PBEsol gives trigonal C8GeSi7 (P3m1, No. 156) a mh* (harmonic average over directions) of 0.630 m₀, an isotropic shear modulus μ (Hill approximation) of 180.7 GPa, a Young's modulus (Voigt–Reuss–Hill average) of 424.5 GPa, a single-crystal elastic constant C11 of 484.1 GPa and a single-crystal elastic constant C12 of 112.0 GPa.
LDA gives hexagonal Mo2ReSe8W (P-6m2, No. 187) (+2% (0001) biaxial strain) a net magnetization of 0.03 Bohr magnetons per atom.
r²SCAN predicts that rhombohedral O4SiSn (R-3m, No. 166) (under 8 GPa) (remark: doubtful) has a mh* (harmonic average over directions) of 3.822 m₀.
r2SCAN+rVV10 predicts that orthorhombic HfO4W (Cmmm, No. 65) (in the WTiO4 lattice) has a DOS within ~0.2 eV of EF of 0.559 states/eV per atom.
PBE predicts that zinc blende BP (-1.5% (111) biaxial strain) has a calculated band gap of 1.11 eV. In experiments on unstrained BP (zinc blende, F-43m), the band gap is 2.0 eV.
PET-OMat-S (machine-learned potential) gives GaAlSb2 (R3m) a single-crystal elastic constant C44 of 26.05 GPa, a Hill-averaged Poisson ratio of 0.246, a Vickers hardness (empirical model) of 4.440 GPa, a polycrystalline longitudinal sound velocity of 4.314 km s⁻¹, a transverse acoustic velocity vT in polycrystalline form of 2.505 km s⁻¹ and an elastic Debye temperature θD of 265.9 K. As measured, Al0.5Ga0.5Sb (alloy, F-43m) has a Knoop hardness of 335 kgf/mm² (polycrystal).
MACE-MPA-0 (machine-learned potential) gives RuNiIrAl2 (I4mm) (remark: doubtful: it relaxed to a cell whose proportions differ from the given one's by over 8%) a single-crystal elastic constant C11 of 129.2 GPa, a single-crystal elastic constant C12 of 213.7 GPa, a single-crystal elastic constant C13 of 199.9 GPa, a single-crystal elastic constant C33 of 294.0 GPa and a single-crystal elastic constant C44 of 130.6 GPa.
optB88-vdW gives tetragonal Ca3O9SnTi2 (P4/mmm, No. 123) (remark: doubtful) a mh* (harmonic average over directions) of 1.184 m₀.
PET-MAD-S 1.6 (machine-learned potential) gives AlInN2 (P4/mmm) an average volume per atom of 10.6 Å³ per atom.
PET-OMat-S (machine-learned potential) predicts that cubic Cl3NZn3 (Pm-3m, No. 221) has a lowest zone-center optical phonon frequency (negative if imaginary) of -185.9 1/cm.
r²SCAN predicts that TaNbO4 (Pmmm) (+1.2% uniaxial strain along [010]) has a calculated band gap of 0.00 eV.
HSE06@PBE predicts that orthorhombic O3SiZn (Ibam, No. 72) (+1% [010] uniaxial strain, lateral dimensions fixed) has a calculated direct gap Eg,dir of 5.544 eV.